First-principles data

Within r²SCAN, NaNdTi2O6 [Pmn2_1] is found to have a formation energy per atom of -3.29 eV per atom.

Zn2AlPS2 [R3m] was studied in GGA-PBE, where its formation energy per atom equals -0.76 eV per atom.

IrSbP [P21/c] was studied in r²SCAN, where its formation energy per atom equals -0.64 eV per atom.

NaHSO4·H2O [Cc] was studied in r²SCAN, where its formation energy per atom equals -1.45 eV per atom. Measurements on NaHSO4·H2O (Cc) find a formation enthalpy of -339.2 kcal/mol for NaHSO4(H2O) (298 K).

TaH [P4/nmm] was studied in GGA-PBEsol, where its formation energy per atom equals -0.23 eV per atom.

Li5Sn2 [R-3m] was studied in r2SCAN+rVV10, where its formation energy per atom equals -0.44 eV per atom. As measured, Li5Sn2 (R-3m) has a formation enthalpy of -0.417 eV/atom (δ).

Ca3AsN [Imma] was studied in r2SCAN+rVV10, where its formation energy per atom equals -1.33 eV per atom.

Within r2SCAN+rVV10, KCl3 [Pa-3] is found to have a formation energy per atom of -1.27 eV per atom.

RbGaAl2Te5 [Cm] was studied in r2SCAN+rVV10, where its formation energy per atom equals -0.65 eV per atom.

Within r2SCAN+rVV10, Mg2CdCl6 [P-31m] is found to have a formation energy per atom of -1.96 eV per atom.

Within r²SCAN, LiAlWO5 [Cc] is found to have a formation energy per atom of -2.61 eV per atom.

NaN3 [I4/mcm] was studied in r²SCAN, where its formation energy per atom equals -0.09 eV per atom. In experiments on NaN3 (R-3m), the formation enthalpy is 21.25 kJ/mol (298 K).

Within r2SCAN+rVV10, Mg2P2Se6 [R-3] is found to have a formation energy per atom of -0.73 eV per atom.

Within r²SCAN, LiZn2 [Cmmm] is found to have a formation energy per atom of -0.16 eV per atom.

Within r²SCAN, YCuSi2 [Cmcm] is found to have a formation energy per atom of -0.61 eV per atom.

Within r²SCAN, Li2IrN [P4/mmm] is found to have a formation energy per atom of -0.32 eV per atom.

Within r²SCAN, KTlAl2Te4 [Cc] is found to have a formation energy per atom of -0.76 eV per atom.

Within r²SCAN, Li2CaBeN2 [P-42_1m] is found to have a formation energy per atom of -0.85 eV per atom.

Within r2SCAN+rVV10, TaNbS [P4/nmm] is found to have a formation energy per atom of -0.79 eV per atom.

LuMgIn2 [Cmcm] was studied in r²SCAN, where its formation energy per atom equals -0.38 eV per atom.

Within r2SCAN+rVV10, Mo2SbS2 [P2_1/m] is found to have a formation energy per atom of -0.62 eV per atom.

Within r2SCAN+rVV10, RbNa2Ag3Sb2 [R-3m] is found to have a formation energy per atom of -0.36 eV per atom.

Zr5Ir3N [P4/mmm] was studied in r²SCAN, where its formation energy per atom equals -1.03 eV per atom.

Within r²SCAN, WOBr3 [C2/m] is found to have a formation energy per atom of -1.09 eV per atom. As measured, WOBr3 (phase not stated) has a formation enthalpy of -527 kJ/mol (single crystal).

Within r²SCAN, NaPtB [P-6m2] is found to have a formation energy per atom of -0.27 eV per atom.

Within r²SCAN, Rb2SbCl2F3 [Cmc2_1] is found to have a formation energy per atom of -2.38 eV per atom.

Within r2SCAN+rVV10, YAl2AsSe6 [P1] is found to have a formation energy per atom of -1.04 eV per atom.

CrOBr [Pmmn] was studied in r2SCAN+U+rVV10, where its formation energy per atom equals -1.71 eV per atom.

Within r2SCAN+rVV10, SrAsBr [P21/m] is found to have a formation energy per atom of -1.70 eV per atom.

CaZrO2 [R-3m] was studied in r²SCAN, where its formation energy per atom equals -2.84 eV per atom.

Within r²SCAN, AuSnSb [P213] is found to have a formation energy per atom of -0.10 eV per atom.

K7O2Br3 [I4/mmm] was studied in vdW-DF-cx, where its formation energy per atom equals -1.48 eV per atom.